Calculations on LaF<sub>3</sub> [P6<sub>3</sub>/mmc] (uniaxially strained by -1% along [0001]) with GW (G0W0 from PBEsol) yield a theoretical direct gap E<sub>g</sub>,dir of 10.76 eV and a median of the energy distribution of optical transitions of 16.24 eV. In the lab, unstrained LaF3 (P-3c1) shows a band gap of 10.0 eV (approximate value). Calculations on LiNb<sub>13</sub>O<sub>33</sub> [C2/m] with HSE06 yield a shortest center-to-vertex distance in the O coordination polyhedron of 1.747 Å and a distance from oxygen to the furthest atom in its first coordination sphere of 2.235 Å.